DFT results

Crystal; Space group; Functional; ΔHf [eV per atom]; experimental value
WGaLiTeO8; No. 3; r2SCAN; -1.88; -
Ta2B; I4/m; r2SCAN; -0.59; -
Lu2Ni2O7; Fd-3m; r2SCAN; -2.29; -
Al2Sr3O6; No. 139; r2SCAN; -3.17; Al2Sr3O6 (Pa-3): formation enthalpy -3544.7 kJ/mol (298 K)
Ga2CdSe4; No. 146; r2SCAN+rVV10; -0.70; -
SrGeF6; R-3; r2SCAN; -3.28; -
Sc3KO5; No. 187; r2SCAN; -3.39; -
AlCaSiN3; No. 9; HSE06; -1.39; -
Y4PoTe5; No. 26; r2SCAN+rVV10; -1.60; -
Ni2Cr3O12; P21/c; r2SCAN; -1.49; -
V6O13; No. 12; r2SCAN; -2.59; formation enthalpy -1062 kcal/mol, or -2.424 eV/atom (298 K)
Hf2Tm2O7; No. 1; HSE06; -3.71; -
BiGeTe3; No. 12; r2SCAN+rVV10; -0.19; -
IrLa2; No. 225; r2SCAN; -0.64; -
Ni4CaO8; No. 194; r2SCAN+U+rVV10; -1.24; -
Nb2Cu2GeSi; P4mm; r2SCAN; -0.43; -